We ran HISS on substitutional F on the O site in amorphous Ga-Zn-O (Ga:Zn = 1:5) (Fermi level at the CB minimum, reservoirs ½F2 and ½O2) (remark: a learned potential made the glass; not checked against measurements) and found that its standard deviation of the defect formation energy across sites (q = +1) is 0.38 eV.